Q: What does HSE06@PBE give for AgHgSbS3 (Cc)?
A: The calculated direct gap Eg,dir is 2.322 eV.

Task: estimate the PBE result for KNaPt4Se3S3 (Cm) (under biaxial strain of -1.6% in the (001) plane) (remark: doubtful).
Answer: electron effective mass m* 0.40 m_e

Q: What does PBEsol give for Ba2AlTaO6 (Fm-3m) (initially C2/m)?
A: The bulk elastic modulus is 176 GPa.

Task: estimate the PBEsol result for SiO2 (Ama2) (+2% biaxial strain in the (100) plane) (remark: doubtful).
Answer: harmonic mean of the directional hole effective masses 3.971 m_e